r2SCAN+rVV10 predicts that the Fe-Co-Pd-Pt compound Fe₅CoPdPt₃ (Pmm2) (remark: doubtful: it includes the strain energy of another functional's geometry) has a ΔE_mix vs. Pmmm Fe₅CoPt₄ and Pmmm Fe₅CoPd₄ of -5.203 meV/atom. r2SCAN+rVV10 gives the Fe-Co-Pd-Pt compound Fe₅CoPd₃Pt (Pmm2) (remark: doubtful: it includes the strain energy of another functional's geometry) a ΔE_mix vs. Pmmm Fe₅CoPt₄ and Pmmm Fe₅CoPd₄ of -0.125 meV/atom.